Computed values

strontium pyroantimonate weberite
functional: DFT (r2SCAN)
Pugh's ratio B/G: 1.68
longitudinal speed of sound: 6.75 km/s
shear sound velocity: 3.89 km/s
vm: 4.32 km/s
Debye characteristic temperature: 538 K
theoretical minimum κL: 1.4 W m⁻¹ K⁻¹